Calculated properties

crystal	space group	case	theory	remark	result
WP4	C2/c	As on the P site (As_P) (next to 2 P and 2 W), substituted fraction x = 1/24	HSE06 hybrid DFT	doubtful: it includes the strain energy of another functional's geometry	substitution energy 0.62 eV
InTeS	P21/c	-	HSE06 hybrid DFT	doubtful: it includes the strain energy of another functional's geometry	E_form -0.41 eV atom⁻¹
silver(II,III) oxide (Ag3O4)	-	(010)-oriented slab, film thickness ~9 Å	PBEsol+D3(BJ)	-	WF 6.13 eV
Tl3OAt	P63/mmc	neutral interstitial H (H_i), supercell size: 30 atoms, reference: pure elements	HSE06 hybrid DFT	doubtful: it includes the strain energy of another functional's geometry	defect formation enthalpy ΔH_f 2.14 eV
Sn4InSr	Immm	neutral vacant In site (Va_In), simulation box of 24 atoms	r2SCAN meta-GGA	-	mean density of states in a window of roughly ±0.4 eV centred on E_F 0.386 states/eV per atom
AlInTe3 (010) surface	P21/c	film thickness 12.2 Å	mBEEF	-	EA 4.75 eV
silver indium diselenide (AgInSe2)	R3m	(11-20)-oriented surface, film thickness 6.5 Å	vdW-DF-C09	doubtful: it includes the strain energy of another functional's geometry	surface energy γ 0.42 J/m²
Ge3C2	Imm2	(110) surface, 11.4 Å film	r²SCAN+SOC	-	E_vac − E_VBM 4.77 eV
Al2AuTi3 (110) surface	P4/mmm	film thickness 8.0 Å	r2SCAN meta-GGA	-	mean density of states in a window of roughly ±0.2 eV centred on E_F 1.158 states/eV per atom
Al12Co	Im-3	-	EAM (force field)	-	longitudinal wave velocity of the polycrystalline aggregate 5.675 km/s; shear sound speed (polycrystalline) 2.727 km/s; θ_D from the mean sound velocity 358.7 K
CdRb2Cl2Br2	I4/mmm	Te on the Br site (Te_Br), substituted fraction x = 1/10	r²SCAN+D3(BJ)-ATM	-	total magnetic moment per cell 1 Bohr magnetons; highest spin magnetic moment among all atomic sites 0.549 Bohr magnetons
BiSr2F2 (101) surface	I4/mmm	film thickness 7.8 Å	DFT (PBEsol)	-	surface energy γ 0.63 J/m²
Pt2MoSiGe2 (110) surface	Pmc21	film thickness 9.9 Å	DFT (PBEsol)	-	WF 4.75 eV
NiIrGe2Si2	R-3m	-	TM	-	mean density of states in a window of roughly ±0.4 eV centred on E_F 0.312 states/eV per atom
RuCrMo2N4 (10-10) surface	P-3m1	film thickness 9.7 Å	DFT (PBEsol)	doubtful	mean nearest-neighbour distance 2.028 Å; z_max − z_min of the slab's atomic positions 8.393 Å; shortest nearest-neighbor distance 1.930 Å
Ni4Pt7	P-1	-	r2SCAN meta-GGA	-	net spin moment 0.57 Bohr magnetons per atom